Calculated properties

Formula	System	Functional	Remark	Incorporation energy per In dopant from C-type In2O3, with monoclinic ZrO2 as by-product [eV per In]
freestanding (001)-oriented ZrO2 thin film 6 cation layers thick, cut from the ferroelectric orthorhombic Pca2_1 phase	polar axis c, 1×2 cell, with 2 × (OH⁻ added on the positive face and H⁺ added on the negative face), doped with 2 In for Zr and 1 O vacancy per 53 Å² cell, dopants in the middle layers	PBEsol on r2SCAN+rVV10 geometries	not checked against measurements; includes a rearrangement of a face	0.202